monoclinic ZrO2 (space group P21/c), Re on Zr's site, net spin 1 μB at charge -4 and 0 μB at charge -5 | DD-r²SCAN (remark: one charge is never the lowest (negative U); the host also self-traps holes; such values missed their lab check) | emission width at 0 K (hole capture at charge -5): 0.49 eV
F atom transfer from adsorbed Al(CH$_3$)$_2$ClF to the Al-terminated Al$_3$Ti(110) surface, leaving Al(CH$_3$)$_2$Cl* | RPBE//rev-vdW-DF2 (remark: this method puts whole depositions too far uphill; an adsorbate has partly split) | reaction energy (each species adsorbed separately): 0.83 eV
cubic molybdenum (space group No. 229), surface step with line direction [$\bar{1}$11] on the (211) plane, unreconstructed monatomic step, vicinal (523) surface, terrace width 11.1 Å, averaged over Mo atoms with coordination number 12 (cutoff 3.25 Å) | PBEsol | outward displacement from the bulk site (normal to the vicinal surface): 0.03 Å | mean change in its bond lengths from the bulk: -0.8 % | centre of its occupied d states (relative to the Fermi level): -2.58 eV
alpha-bismuth telluride, substitutional As on the Bi site, Δμ$_i$ = 0 for all elements, relative to the elemental phases | rev-vdW-DF2 with HSE06 band edges (remark: not checked against measurements) | formation energy with Fermi level in mid gap: 0.63 eV | most stable charge with Fermi level in mid gap: 0.00 e
m-hafnium oxide, substitutional Te on the O site, lowest-energy structure taken separately for each charge | r²SCAN (remark: not checked against measurements) | relaxation volume (charge 0): 13.2 Å³ | slope of the formation energy with tensile biaxial strain in the (001) plane (charge 0): -476 meV/% | slope of the formation energy with tensile strain under uniaxial stress along [100] (charge 0): -81 meV/%
(10$\bar{1}$4) MgCl$_2$, reaction Mg(CH3CN)2* + 2 Cl* → Mg vacancy + MgCl2(CH3CN)2(g) at a top Mg atom (originally bonded to 5 Cl), lateral cell area of 1.56 nm² | HSE06-D3(BJ)//r²SCAN+rVV10 (remark: not checked against measurements; a state may be metastable) | desorption energy of the etch product: 3.06 eV
Si$_{0.5}$Ge$_{0.5}$(100)-(2×1) surface, each dimer atom capped by one Cl, etch step (*Ge)2GeCl2 + HCl(g) → (*Ge)GeCl3 + *GeH (HCl breaking the Ge-Ge back bond; once the site has reacted with 1 Cl2), at a site where one Ge atom starts bonded to Cl at 2.14, Cl at 2.25, Ge at 2.43, Ge at 2.53 Å, 1.22 nm² cell | HSE06-D3(BJ)//r²SCAN+rVV10 with a CCSD(T) cluster correction (remark: not checked against measurements; includes the strain of a crowded layer; one random arrangement of the alloy) | adsorption energy before reaction (negative if bound): -0.24 eV | reaction energy (from the separated reactants to the product): -0.67 eV
CrCl$_2$(OH)$_3$(H$_2$O)²⁻ (aq), octahedral quartet, three unpaired electrons | B3LYP-D4/C-PCM with no outer waters | highest harmonic wavenumber: 3793 cm-1
amorphous In-Ga-Zn-O (In:Ga:Zn = 1:1:4), In atom (bonded to 5 O; to 6 O without the defect; 2.29 Å from the defect) at an O vacancy (charge 0; the missing O was bonded to 1 In and 3 Zn; nearest metals Zn at 1.5 Å, Zn at 1.7 Å, Zn at 1.8 Å, In at 2.3 Å and Zn at 3.3 Å) | r²SCAN (remark: not checked against measurements; a learned potential made the glass; with the core hole its sign may differ) | initial-state In 1s binding-energy shift (relative to its element's mean in the defect-free film): 0.26 eV | initial-state In 1s binding-energy shift (relative to the same atom without the defect): 0.45 eV
a-Si$_3$N$_4$ surface bearing 4.3 NH$_2$ groups and 4.3 NH groups per nm², reaction [CHO2]* + Ru(EtCp)2 → EtCp* + [CHO2]Ru(EtCp) (Ru(EtCp)2 = bis(ethylcyclopentadienyl)ruthenium) at a full inhibitor layer of HCOOH (bound by HCOOH + NH2* → CHO2* + NH3; 4.3 per nm²), lateral cell area: 1.16 nm² | rev-vdW-DF2//r²SCAN+rVV10 (remark: not checked against measurements; its edge-sharing tetrahedra may be unusually reactive; one patch of a glass that a learned potential made; the slab has a lower form) | reaction energy (from the separated reactants to the adsorbed products): 2.13 eV | reaction energy (from the separated reactants to the separated products): 3.08 eV
atomic Si adsorbed on Si-terminated PtSi(011) (axes b < a < c) | optB88-vdW//rev-vdW-DF2 (remark: the same calculation in rev-vdW-DF2 missed its lab check) | formation energy (against SiH4(g) and H2(g)): 0.16 eV
otherwise H-passivated Si(001)-2×1 surface, reaction Ge2H6(g) → GeH3* + GeH3* (dissociative adsorption; GeH3 goes to the Si atom and GeH3 to the C atom) at the two atoms of one dimer (bare Si and bare C), 2.36 nm² slab cell | rev-vdW-DF2//r²SCAN+rVV10 (remark: not checked against measurements) | adsorption energy before reaction (negative if bound): -0.39 eV | reaction energy (from the separated reactants to the product, at the best site found): -2.13 eV
melt-quenched amorphous InGaZnO$_4$ (quench rate 270 K/ps), O atom (bonded to 1 In, 1 Ga and 2 Zn; 2.62 Å from the defect) at an O vacancy holding one H (charge +1; as H on metal; the missing O was bonded to 1 In and 2 Zn; nearest metals Zn at 1.8 Å, In at 2.2 Å, Zn at 2.3 Å, In at 2.8 Å and Ga at 3.1 Å) | LAK on r²SCAN geometries (remark: such values missed their lab check; a learned potential made the glass; includes a lasting rearrangement of the glass; the sign means little, as η is near 1) | quadrupole coupling C_Q of ¹⁷O: -3.10 MHz
beta-Ga2O3 (space group C2/m), vacancy of Ga next to interstitial H, charge -1, spin 1/2, on the Ga site with 4 O at a mean 1.84 Å, about Cs symmetry, nucleus: H with 1 O at 0.97 Å, part of the defect, 6.45 Å from the atom with the most spin | r²SCAN on HSE06 geometries | isotropic ¹H hyperfine coupling a: 0.00 MHz | axial ¹H hyperfine coupling b (A∥ = a + 2b): 0.33 MHz | net spin on the atom (in its Voronoi cell): 0.000 electrons
amorphous Si$_2$N$_2$O slab bearing NH$_2$ (1.7 nm⁻²), OH (3.4 nm⁻²) and NH (3.4 nm⁻²), reaction O-H* + Si2H6 → O-SiH3* + SiH4, supercell area 1.18 nm², p$_{gas}$ = 10 Pa | transition-state theory on ωB97M-V//r²SCAN+rVV10 (remark: r2SCAN+rVV10 missed its lab check on sticking probabilities; its edge-sharing tetrahedra may be unusually reactive; one patch of a glass that a learned potential made; the slab has a lower form; with estimated vibrations) | log10 of the rate constant of the reaction from the adsorbed state in s⁻¹ (250 °C): -4.9
the reaction Al(CH3CH(CH2)CH3)Cl* → Al(CH3CH(CH2)CH3)* + Cl* on Al-terminated γ-TiAl(110) | rev-vdW-DF2 (remark: this method puts whole depositions too far uphill) | reaction energy (each species adsorbed separately): 0.14 eV
(101) face of α-cristobalite (SiO$_2$) bearing 4.9 OCH$_3$ groups per square nanometer, reaction aniline → NHPh* + H* (by N-H scission, opening one of the surface's Si-O bonds), lateral cell area: 1.63 nm² | r²SCAN+rVV10 (remark: this method missed its lab check on barriers) | activation barrier (from the adsorbed state): 2.17 eV | transition-state energy (relative to the separated reactants): 1.54 eV
diamond-cubic Ge (space group Fd-3m), B on Ge's site, in its lowest form at each charge | DD-r²SCAN | isotropic principal value of the elastic dipole (positive if it expands the crystal) (charge -1, Fermi level at the valence band top): -10.2 eV
dissociation of adsorbed CN into C and N adatoms on the Si-terminated NiSi$_2$(111) surface | harmonic transition-state theory on r²SCAN+rVV10//rev-vdW-DF2 (remark: the same calculation in rev-vdW-DF2 missed its lab check on barriers; the surface itself rearranges; a much lower path may exist) | log10 of the forward rate constant in s⁻¹ (200 °C): -22.3 | log10 of the forward rate constant in s⁻¹ (300 °C): -16.4 | log10 of the forward rate constant in s⁻¹ (400 °C): -12.3
amorphous silicon oxycarbide with 9% C and no H (modelled as Si42C10O64), reaction Si-O + H2O → Si-OH + H-O of one molecule with one Si-O bond, at one 1.68 Å bond picked for a low transition state and for a low product, with the attacked Si bonded to 3 O and 1 C, and the leaving O to 2 Si at an angle of 125° to the bond | rev-vdW-DF2 on r²SCAN+rVV10 geometries (remark: barely checked against measurements; the glass is a bond-switching model; probably about 0.2 eV too low, to judge by coupled cluster on molecules) | transition-state energy (relative to the free gas and the empty glass): -0.04 eV | activation barrier (from the molecule's lowest state beside the bond): 0.46 eV
gas-phase dissociation SiH2(PMe3) → SiH2 + PMe3 | ωB97M-V//ωB97X-D3(BJ) (remark: not checked against measurements) | bond dissociation energy at 0 K: 1.58 eV
one rhodium atom on an unsupported 1H-MoS$_2$ monolayer with a pair of sulfur vacancies stacked directly above one another in the two faces | RPBE on r²SCAN+rVV10 geometries (remark: the same calculation in r2SCAN+rVV10 missed its lab check) | binding energy (at its deepest site, against the free atom, positive if bound): 3.82 eV | energy relative to the free atom (at the transition state for passing through): -0.72 eV | energy relative to an adatom on the pristine sheet (at its deepest site): -1.46 eV | energy relative to an adatom on the pristine sheet (at the transition state for passing through): 1.63 eV
bulk ZrF4 (space group C2/c), etch reaction ZrF4(s) + 2 H(Me2amd)(g) → ZrF2(Me2amd)2(g) + 2 HF(g) (Me2amd = N,N'-dimethylacetamidinate) | rev-vdW-DF2//r²SCAN+rVV10 (remark: only r2SCAN+rVV10 has a lab check's verdict) | overall reaction energy per atom removed: 2.77 eV
N-adatom-decorated GaN(0001)-(2×2) covered with H apart from the reacting site, reaction CH3* + H* → CH4(g) (recombinative desorption) at an adatom and the nearest rest atom (N-CH3 and Ga-H), 1.05 nm² slab cell | r²SCAN+rVV10 (remark: its electronic state is in doubt) | zero-point correction to the activation barrier: -0.25 eV
m-Hf$_{0.5}$Zr$_{0.5}$O$_2$ (100) slab in vacuum (P21/c, 6 cation layers), cations ordered in alternating Hf and Zr planes, 2 NH$_3$ per surface, in-plane cell area 27 Å² | one-shot HSE06 on r²SCAN+rVV10 orbitals and geometries (remark: not checked against measurements; sensitive to the arrangement of H; the k-mesh can miss a band edge) | electron affinity (from the bulk band edge, mean of both faces): -0.26 eV
gas-phase dissociation RuH2(CO)⁺ (rearranged) → RuH2 + CO⁺ | ωB97M-V//ωB97X-D3(BJ) (remark: not checked against measurements; a ground state's spin is unsure) | dissociation energy at 0 K: 8.46 eV
amorphous Ga-Zn oxide (Ga:Zn = 1:1), O atom (neighbours Ga at 1.85 Å (which has 3 O), Zn at 1.88 Å (3 O), Zn at 1.92 Å (4 O); 3.3 Å from the defect) at an O vacancy (charge +1; the missing O was bonded to 3 Ga; nearest metals Ga at 1.9 Å, Ga at 2.3 Å, Zn at 2.8 Å, Ga at 3.0 Å and Zn at 3.4 Å) | HSE06 on r²SCAN geometries (remark: a learned potential made the glass; this form is never the stable one in HSE06) | net s spin on the atom (in its PAW sphere): 0.007 electrons | net p spin on the atom (in its PAW sphere): 0.048 electrons
reaction Rh(C2H4)2(acac)(g) → Rh(s) + 7/2 C2H4(g) + 2 CO(g) + 1/2 H2(g), acac: acetylacetonate | optB88-vdW//rev-vdW-DF2 (remark: this method missed its lab check, putting depositions too far uphill) | electronic reaction energy: 3.53 eV | reaction free energy with each gas at 1 bar (200 °C): -0.63 eV | reaction free energy with each gas at 1 bar (300 °C): -1.40 eV | reaction free energy with each gas at 1 bar (400 °C): -2.16 eV
the reaction CH3C(C)CHCCH3* → CH3C(C)CHCCH2* + H* on Ru(0001) | rev-vdW-DF2 (remark: this method missed its lab check) | activation barrier from the adsorbed reactant: 0.35 eV
dissociative electron attachment to gas-phase SnH(OH)₃ yielding H⁻ and Sn(OH)₃ | B2GP-PLYP-D3(BJ)//ωB97X-D3(BJ) (remark: not checked against measurements) | thermochemical threshold energy at 0 K: 2.45 eV
reaction Mo((CH3)3CN)2(CH3NCH2)(N(CH3)2)* → Mo((CH3)3CN)2(N(CH3)2)* + CH3NCH2* on Si-terminated Mo3Si(110) | optB88-vdW//rev-vdW-DF2 (remark: the same calculation in rev-vdW-DF2 missed its lab check; the barrier may be too low, as DFT didn't follow the whole path) | activation barrier from the adsorbed reactant: 0.37 eV
the gas-phase reaction Hf(OMe)4(NH2Me) → Hf(OMe)4 + MeNH2 | PBE0-D3(BJ) (remark: not checked against measurements) | bond dissociation enthalpy at 298 K: 65.6 kJ/mol | reaction entropy at 298 K and 1 bar: 144 J/(mol K)